A 2D form of WTiSe3Te (biaxially strained in plane by +1.5%) was studied in r2SCAN, where its density of states within about 0.2 eV of the Fermi level equals 0.451 states/eV per atom. La3Y3TaNbO14 [P1] (+1.6% (001) biaxial strain, out-of-plane dimension fixed) was studied in SCAN (remark: doubtful), where its mean electron mass equals 1.80 electron masses.